DFT results

formula & case & method & isotropic ⁹Be HFCC a_iso [MHz] & ⁹Be dipolar HFC constant A_dip (A∥ = A_iso + 2A_dip) [MHz] & ⁹Be nuclear quadrupolar coupling constant CQ [MHz] & site spin magnetisation (Voronoi-cell integration) [electrons] \\
\hline
cubic diamond (C) & Be substitutional adjacent to a N substitutional (Be(C)–N(C)), charge +1, spin 1, about C3v symmetry, nucleus: Be with 1 N at 1.59 Å and 3 C at 1.71 Å, part of the defect, 1.71 Å from the atom with the most spin & PBEsol on HSE06 geometries & 1.22 & 1.41 & -0.33 & 0.181 \\